Simulation summary

r2SCAN gives the (0001) 2H-LiTaS₂ surface a VBM depth below vacuum of 1.99 eV.
r2SCAN gives the (1 3 1) orthorhombic V₅Si surface (Cmmm, No. 65) a workfunction of 4.69 eV.
HSE06 predicts that triclinic Zn₈In₈SbP₇S₈ (P1, No. 1) has a theoretical SOC-corrected band gap of 1.32 eV, a volumetric mass density of 4.47 g/cm3 and an energy above the convex hull of competing phases of 88 meV/atom.
HSE06 gives monoclinic AgZnInTe₃ (Cm, No. 8) a theoretical lowest direct bandgap of 0.97 eV, a theoretical SOC-corrected band gap of 0.81 eV, a volumetric mass density of 5.73 g/cm3 and an energy above the convex hull of competing phases of 15 meV/atom.
HSE06 gives orthorhombic rubidium cyanate (Ima2, No. 46) a theoretical band-gap energy of 6.16 eV.
r2SCAN gives cubic Ti₃Nb₁₃ (Pm3̄m, No. 221) a bulk modulus of 149 GPa.
r2SCAN gives LiSrAgSiS4 (I-4) a theoretical lowest direct bandgap of 2.34 eV.
r2SCAN predicts that interstitial C in Fe5GeB2 (I4/mcm) has a binding energy for single-C insertion of -2.75 eV, a relaxation volume Ω_rel of an interstitial carbon atom of 5.4 Å^3 and a M_tot(host cell + one C atom) − M_tot(host cell) of -2.27 Bohr magnetons.
r2SCAN predicts that hexagonal Ag₃Au₃In (P6₃/m, No. 176) has a volumetric mass density of 13.64 g/cm3, a cohesive energy of the solid of 3.12 eV/atom and a DOS at EF of 0.25 per eV per atom.
r²SCAN+U gives rhombohedral PbBiNi₂O₆ (R3, No. 146) a volumetric mass density of 8.68 g/cm3, an energy above the convex hull of competing phases of 36 meV/atom and a DOS at EF of 0.20 per eV per atom.
the study of doping limits (r²SCAN, against HSE06's band edges) predicts that ramsdellite titania has an n-type doping limit below the conduction band minimum of 0.48 eV and a p-type Fermi level limit above Ev of 2.04 eV.
r²SCAN+rVV10 gives rhombohedral Ca₄CoO₆ (R3̄c, No. 167) a volume of 11.9 A^3/atom.